β-lithium nitride (No. 194) by r²SCAN → shortest Li–N bond length 2.03 Å
Sr2CuRuO6 (I4/m) by r²SCAN+U → electric field gradient (EFG) Vzz at strontium nuclei -3.57 ×10²¹ V/m², asymmetry parameter of the electric field gradient at Sr 0.00, Sr quadrupolar coupling magnitude 26.3 MHz, highest-frequency Sr NQR line 4.39 MHz, electric field gradient (EFG) Vzz at copper nuclei -17.7 ×10²¹ V/m², asymmetry parameter of the electric field gradient at Cu 0.00
C11H7Co2N3O7 (P-1) by r²SCAN+rVV10 shifted to the HSE06 gap → long-wavelength index of refraction 1.76, ion-clamped dielectric constant 3.09, n at 589 nm 1.79, long-wavelength birefringence 0.244, double refraction for 589 nm light 0.263, Abbe number (νd) 32
Pd3Sc2Sn2 (No. 160) by r²SCAN → Sc 3d orbital occupancy per atom 1.7, DOS-weighted average of E − EF over occupied Sc 3d states -2.28 eV, Pd 4d orbital occupancy per atom 9.3, DOS-weighted average of E − EF over occupied Pd 4d states -3.55 eV, Sn 5s orbital occupancy per atom 1.4, DOS-weighted average of E − EF over occupied Sn 5s states -7.83 eV
C11H14ClNO3S (P-1) by r²SCAN+rVV10 → mean atomic volume 10.0 Å^3/atom
CrMg2Rh3 (No. 65) by r²SCAN → bare plasma frequency ωpl 3.78 eV, Fermi velocity vF (rms) 4.72 ×10⁵ m/s, ρ0 × λ 17.1 ×10⁻¹⁶ Ω m², minimum unscreened plasma frequency 3.59 eV, maximum Drude plasma frequency 3.90 eV, product of bulk resistivity and mean free path (ρ0λ) along the optimal axis 16.0 ×10⁻¹⁶ Ω m²
GaRu3Ta2 (No. 123) by r²SCAN → average partial charge on tantalum by Bader partitioning 1.29 e, average partial charge on ruthenium by Bader partitioning -1.00 e, average partial charge on gallium by Bader partitioning 0.41 e
Ag3Br12Cs4Np (No. 229) by r²SCAN+U → total magnetic moment per atom 0.15 μB per atom
MgTi3Co4 (R-3m) by r²SCAN → mean atomic volume 13.2 Å^3/atom
Cs3F5Pd (No. 127) by r²SCAN → formation enthalpy -2.49 eV atom⁻¹
MnCl3F4 (P-1) by r²SCAN+rVV10 → DOS at the Fermi level 0.30 per eV per atom
NbVRh (Imma) by r²SCAN → ħω_p (intraband, unscreened) 3.23 eV, lowest unscreened intraband plasma energy over electric-field directions 2.65 eV, lowest-energy plasmon 10.11 eV, solar absorptance αs (opaque) 36 %, daylight transmission at 10 nm thickness 12 %, width of the photon-energy range with hyperbolic dispersion 0.00 eV
ScZr3C4 (P2/c) by r²SCAN → elastic constant C44 149 GPa, elastic constant C55 149 GPa, elastic constant C66 143 GPa, elastic constant C15 -7.2 GPa, elastic constant C25 7.1 GPa, elastic constant C35 1.4 GPa
PdCu2Zn8 (Imm2) by r²SCAN → small-sphere absorption in water over the 400–700 nm range 15 μm²/μm³, small-sphere absorption in water over the 700–1350 nm range 2.9 μm²/μm³
Hf2MgSc2 (No. 166) by r²SCAN → Mg quadrupolar coupling magnitude 7.92 MHz, highest-frequency Mg NQR line 2.38 MHz, electric field gradient (EFG) Vzz at hafnium nuclei 11.2 ×10²¹ V/m², asymmetry parameter of the electric field gradient at Hf 0.00, Hf quadrupolar coupling magnitude 914 MHz, highest-frequency Hf NQR line 196 MHz
Cs2LiCr(CN)6 (P21/c) by r²SCAN → average partial charge on cesium by Bader partitioning 0.92 e, average partial charge on lithium by Bader partitioning 0.92 e, average partial charge on chromium by Bader partitioning 1.65 e, average partial charge on carbon by Bader partitioning 0.71 e, average partial charge on nitrogen by Bader partitioning -1.44 e